DFT results

transition-state theory on ωB97M-V//r2SCAN+rVV10 predicts that RuO4 adsorbed on amorphous SiO2 with Si-bound CH3 groups at an areal density of 4.1 nm⁻² (1.45 nm² supercell, gas pressure 10 Pa) (remark: not checked against measurements; a lower, reacted state exists; one patch of a glass that a learned potential made; the slab may have a lower form) has a log10 of the equilibrium fractional coverage by the intact molecule at 250 °C, ignoring reactions of -6.8.

transition-state theory on HSE06-D3(BJ)//r2SCAN+rVV10 gives (cyclopentadienyl)tris(dimethylamido)hafnium adsorbed on a full inhibitor layer of butylamine (bound by BuNH2 → C4H11N*; 1.7 per nm²), less one molecule per cell, on amorphous Si3N4 with 4.3 NH2 and 4.3 NH per nm² (1.16 nm² cell, gas at 10 Pa) (remark: not checked against measurements; one patch of a glass that a learned potential made; the slab has a lower form; with estimated vibrations) a log10 of the equilibrium fractional coverage by the intact molecule at 250 °C, ignoring reactions of -3.9.

transition-state theory on optB88-vdW//r2SCAN+rVV10 predicts that tricarbonyl(1,3-cyclohexadiene)ruthenium adsorbed on a full inhibitor layer of (dimethylamino)trimethylsilane (bound by SiMe3(NMe2) → SiC5H14N* + ½ H2; 1.9 per nm²), less one molecule per cell, on bare ruthenium(0001) (1.57 nm² supercell, gas pressure 10 Pa) (remark: not checked against measurements; the inhibitors move aside, over an unknown barrier; with estimated vibrations) has a log10 of the equilibrium fractional coverage by the intact molecule at 250 °C, ignoring reactions of 0.0.

transition-state theory on rev-vdW-DF2//r2SCAN+rVV10 predicts that methanesulfonic acid adsorbed on bare copper(111) (0.88 nm² supercell, gas pressure 10 Pa) (remark: this method missed its lab check on desorption) has a log10 of the equilibrium fractional coverage by the intact molecule at 250 °C, ignoring reactions of -8.0.

transition-state theory on ωB97M-V//r2SCAN+rVV10 predicts that (cyclopentadienyl)tris(dimethylamido)hafnium adsorbed on a full inhibitor layer of butyl(dimethylamino)dimethylsilane (bound by SiMe2(nBu)(NMe2) + H* → SiC6H15* + C2H7N; 2.5 per nm²) on amorphous HfO2 surface with an OH density of 6.7 nm⁻² (1.19 nm² supercell, gas pressure 10 Pa) (remark: not checked against measurements; one patch of a glass that a learned potential made; with estimated vibrations) has a log10 of the equilibrium fractional coverage by the intact molecule at 250 °C, ignoring reactions of -7.6.

transition-state theory on r2SCAN+rVV10 gives HfCl4 adsorbed on a full inhibitor layer of HCOOH (bound by HCOOH → CHO2* + ½ H2; 7.4 per nm²), less one molecule per cell, on bare W(110) (1.48 nm² cell, gas at 10 Pa) (remark: not checked against measurements; with estimated vibrations) a log10 of the equilibrium fractional coverage by the intact molecule at 250 °C, ignoring reactions of 0.0.

transition-state theory on rev-vdW-DF2//r2SCAN+rVV10 predicts that tricarbonyl(trimethylenemethane)ruthenium adsorbed on a full inhibitor layer of acetylacetone (enol) (bound by Hacac + OH* → C5H7O2* + H2O; 3.6 per nm²), less one molecule per cell, on amorphous Al2O3 surface with an OH density of 7.2 nm⁻² (1.11 nm² supercell, gas pressure 10 Pa) (remark: not checked against measurements; one patch of a glass that a learned potential made; the slab has a lower form; with estimated vibrations) has a log10 of the equilibrium fractional coverage by the intact molecule at 250 °C, ignoring reactions of -11.0.

transition-state theory on r2SCAN+rVV10 predicts that MoO2Br2 adsorbed on a full inhibitor layer of acetylacetone (enol) (bound by Hacac → C5H7O2* + ½ H2; 3.4 per nm²), less one molecule per cell, on bare TiN(100) (1.78 nm² cell, gas at 10 Pa) (remark: not checked against measurements; the adsorbed precursor is ionized, so this holds only at about one per cell; with estimated vibrations) has a log10 of the equilibrium fractional coverage by the intact molecule at 400 °C, ignoring reactions of -5.2.